RPBE predicts that atomic F adsorbed on bare Cu(111) (coverage 1.14 per nm²) has a shortest F-Cu bond length between adsorbate and surface of 2.13 Å.